First-principles data

formula & symmetry & case & theory & remark & formation energy E$_f$ [eV] \\
\hline
yttrium orthoaluminate perovskite & - & neutral antisite Al on the Y sublattice (Al$_{\mathrm{Y}}$), supercell size: 40 atoms, reference: pure elements & SCAN & doubtful: it includes the strain energy of another functional's geometry & 3.89 \\
NiTiSi$_2$ & P4/mmm & neutral Ti monovacancy (V$_{\mathrm{Ti}}$), supercell size: 32 atoms, reference: pure elements & SevenNet-0 (machine-learned potential) & doubtful: it relaxed to a cell whose proportions differ from the given one's by over 8% & 1.62 \\
Al$_2$CS & Cm & neutral Al monovacancy (V$_{\mathrm{Al}}$) (4-fold site), -1.6% biaxial strain in the (11-20) plane of the ordered structure, 32-atom supercell, referenced to the pure elements & SCAN & doubtful: it includes the strain energy of another functional's geometry & 3.82 \\
hafnium germanate (HfGeO$_4$) & I4$_1$/a & neutral antisite Ge on the Hf sublattice (Ge$_{\mathrm{Hf}}$), supercell size: 24 atoms, reference: pure elements & DFT-PBE & doubtful & 8.10 \\
ordered Ba$_3$Si$_{0.5}$Ge$_{0.5}$O$_5$ & I-42m & neutral O monovacancy (V$_{\mathrm{O}}$) (next to 1 Si), supercell size: 36 atoms, reference: pure elements & MACE-MPA-0+D3(BJ) (machine-learned potential) & - & 6.15 \\
rocksalt indium(III) nitride & Fm-3m & neutral In monovacancy (V$_{\mathrm{In}}$), 32-atom simulation cell, In-rich chemical potentials & DFT-PBE & - & 3.55 \\
GeSi3 & R-3m & neutral Si-on-Ge antisite, 32-atom cell, Si-rich & r2SCAN+D3(BJ) & doubtful: it includes the strain energy of another functional's geometry & 3.01 \\
GeSi2C2Sn & I-4m2 & neutral Sn vacancy, 30-atom cell, from the pure elements & DFT (LDA) & doubtful: it includes the strain energy of another functional's geometry & 3.40 \\
zincblende indium(III) antimonide & - & neutral In monovacancy (V$_{\mathrm{In}}$), 32-atom simulation cell, In-rich chemical potentials & DFT-PBE & - & 2.43 \\
ordered Cd$_{0.5}$Zn$_{0.5}$S & P3m1 & neutral S monovacancy (V$_{\mathrm{S}}$) (next to 1 Cd and 3 Zn), supercell size: 36 atoms, reference: pure elements & DFT-r2SCAN & doubtful: it includes the strain energy of another functional's geometry & 3.59 \\
Mo$_3$W$_4$ & I4/mmm & neutral W monovacancy (V$_{\mathrm{W}}$) (next to 8 Mo), 35-atom simulation cell, W-rich chemical potentials & PET-OMAD-S (machine-learned potential) & - & 3.20 \\
ordered Hf$_{0.25}$Zr$_{0.25}$Ti$_{0.5}$O$_2$ & Cm & neutral O monovacancy (V$_{\mathrm{O}}$) (site 2 of 8), supercell size: 36 atoms, reference: pure elements & MACE-MPA-0+D3(BJ) (machine-learned potential) & - & 5.60 \\
AuCaAs & P6$_3$/mmc & neutral As monovacancy (V$_{\mathrm{As}}$), supercell size: 24 atoms, reference: pure elements & SCAN & doubtful: it includes the strain energy of another functional's geometry & 2.66 \\
tungsten disulphide (WS$_2$) & P6$_3$/mmc & neutral interstitial H atom (H$_{\mathrm{i}}$), 24-atom simulation cell, S-rich chemical potentials & PET-OMAD-S+D3(BJ) (machine-learned potential) & - & 0.84 \\
SnSi$_5$ & P3m1 & neutral Si monovacancy (V$_{\mathrm{Si}}$) (site 5 of 5), 24-atom simulation cell, Sn-rich chemical potentials & DFT-PBEsol & doubtful & 2.89 \\
β-PbLi & Pm-3m & neutral Pb monovacancy (V$_{\mathrm{Pb}}$), 32-atom simulation cell, Pb-rich chemical potentials & PBE+D3(BJ) & doubtful: it includes the strain energy of another functional's geometry & 1.12 \\
lithium chloride (LiCl) & Immm & neutral Cl monovacancy (V$_{\mathrm{Cl}}$), -2% biaxial (110) strain, 32-atom supercell, Li-rich conditions & DFT-PBEsol & - & 0.82 \\
YScInN3 & Pmmm & neutral Sc vacancy, 24-atom cell, from the pure elements & DFT-PBE & - & 8.32 \\
Y$_2$Sc$_3$N$_5$ & I4/mmm & neutral N monovacancy (V$_{\mathrm{N}}$) (next to 6 Sc), supercell size: 50 atoms, reference: pure elements & DFT-PBE & - & 2.93 \\
CaCdSn & P31m & neutral Sn vacancy (next to 6 Ca and 3 Cd), 27-atom cell, from the pure elements & DFT-PBE & doubtful: it includes the strain energy of another functional's geometry & 1.14 \\
GaNiS$_2$Br$_2$ & Pmm2 & neutral Ni monovacancy (V$_{\mathrm{Ni}}$), supercell size: 24 atoms, reference: pure elements & DFT-r2SCAN & doubtful: it includes the strain energy of another functional's geometry & 2.74 \\
ordered Hf$_{0.5}$Ti$_{0.5}$SiO$_4$ & I-4m2 & neutral antisite Ti on the Si sublattice (Ti$_{\mathrm{Si}}$) (site 2 of 2), supercell size: 36 atoms, reference: pure elements & SevenNet-0 (machine-learned potential) & - & 0.50 \\
ordered HfSTe$_{0.5}$Se$_{0.5}$ & P3m1 & neutral antisite Se on the Te sublattice (Se$_{\mathrm{Te}}$) (site 1 of 2), supercell size: 36 atoms, reference: pure elements & SevenNet-l3i5 (machine-learned potential) & doubtful: it includes the strain energy of another functional's geometry & -0.91 \\
InScSi$_2$O$_7$ & C2 & neutral Si interstitial (Si$_{\mathrm{i}}$), supercell size: 33 atoms, reference: pure elements & DFT-PBEsol & doubtful: it includes the strain energy of another functional's geometry & 2.98 \\
ordered Ga$_{0.25}$Al$_{0.75}$P$_{0.25}$As$_{0.75}$ & Pm & neutral As monovacancy (V$_{\mathrm{As}}$) (next to 3 Al and 1 Ga), supercell size: 32 atoms, reference: pure elements & DFT-r2SCAN & doubtful: it includes the strain energy of another functional's geometry & 4.24 \\
Pd$_4$Pt & R-3m & neutral antisite Pt on the Pd sublattice (Pt$_{\mathrm{Pd}}$) (next to 9 Pd and 3 Pt), 35-atom simulation cell, Pd-rich chemical potentials & DFT-PBEsol & - & 0.01 \\
IrRe$_3$ & I4/mmm & neutral antisite Ir on the Re sublattice (Ir$_{\mathrm{Re}}$) (site 1 of 2), 32-atom simulation cell, Re-rich chemical potentials & DFT-r2SCAN & - & 0.27 \\
Hf3Si3N8 & R3 & neutral N vacancy (next to 2 Si), 28-atom cell, from the pure elements & WC & doubtful: it includes the strain energy of another functional's geometry & 3.74 \\
Cd$_6$Se$_5$Te & P1 & neutral Se monovacancy (V$_{\mathrm{Se}}$) (site 5 of 5), supercell size: 24 atoms, reference: pure elements & DFT-r2SCAN & - & 3.12 \\
ordered Ta$_{0.25}$Nb$_{0.75}$Se$_2$ & P2/m & neutral Se monovacancy (V$_{\mathrm{Se}}$) (site 2 of 4), supercell size: 24 atoms, reference: pure elements & DFT-PBEsol & - & 3.01 \\
AlYSc$_2$O$_6$ & Cm & neutral Sc monovacancy (V$_{\mathrm{Sc}}$) (site 1 of 2), supercell size: 30 atoms, reference: pure elements & DFT-PBEsol & - & 12.50 \\
Nb$_2$YLaO$_8$ & C2 & neutral O monovacancy (V$_{\mathrm{O}}$) (site 1 of 4), supercell size: 24 atoms, reference: pure elements & DFT-PBEsol & - & 5.79 \\